Compound, Case, Theory, Remark, Mean energy of the minority-spin Re d level in the conduction band above the valence band edge [eV], "Minimum energy of the minority-spin Re d band within the conduction band, measured from the valence-band edge [eV]", E_top of the minority-spin Re d conduction-band level − E_VBM [eV], Minority-spin Re d-level occupancy in the CB [%], Percentage of the minority-spin Re d level in the conduction band residing on the Re atom [%]
β-Ga2O3 (C2/m) with Re on 8.33% of the Ga sites (3.2×10²¹ cm⁻³), "periodic array of neutral dopants, site beside 6 O, at the undoped r2SCAN lattice, no spin-orbit coupling", TASK on r²SCAN geometries, not checked against measurements, 5.95, 5.60, 6.23, 0.0, 78